Calculated properties

formula; symmetry; method; shear modulus [GPa]; Young's modulus [GPa]; Poisson ratio; density [g/cm³]; hydrostatic bulk modulus [GPa]; universal anisotropy index; lab value
monoclinic LiCSO3F3; P2_1/c, no. 14; r2SCAN+rVV10; 7.5; 19.7; 0.31; 2.24; 17.2; 0.66; -
hexagonal LaIr3Pt2; P6/mmm, no. 191; r²SCAN; 97.5; 256; 0.31; 16.9; 224; 0.22; -
monoclinic RbC4N5; P2_1/c, no. 14; r²SCAN; 5.7; 15.0; 0.31; 1.96; 10.4; 3.6; -
triclinic C6H12O14P2Zn; P-1, no. 2; r2SCAN+rVV10; 16.9; 42.4; 0.25; 2.30; 24.7; 2.0; -
hexagonal SrPd3CuB; P6/mmm, no. 191; r²SCAN; 53.5; 140; 0.31; 8.30; 120; 0.26; -
orthorhombic Sr2IrSi3; Fmmm, no. 69; r²SCAN; 44.2; 109; 0.24; 5.38; 66.2; 0.55; -
Sc2Mo4Si5; Ibam; r²SCAN; 117; 290; 0.25; 6.11; 190; 0.16; -
trigonal YCu2AgP2; P-3m1, no. 164; r²SCAN; 43.6; 114; 0.31; 6.50; 94.5; 2.1; -
hexagonal Zr6IrBi2; P-62m, no. 189; r²SCAN; 61.4; 157; 0.28; 9.44; 117; 0.15; -
tetragonal Mg3Rh2Ag; P4/mmm, no. 123; r²SCAN; 53.8; 137; 0.28; 6.81; 103; 0.36; -
CaNiIn5; P4/mmm; r²SCAN; 27.6; 71.5; 0.29; 7.04; 58.1; 0.37; -
hexagonal Na3Bi; P63/mmc; r2SCAN+rVV10; 12.9; 31.8; 0.23; 3.81; 19.6; 0.68; density 3.7 g/cm³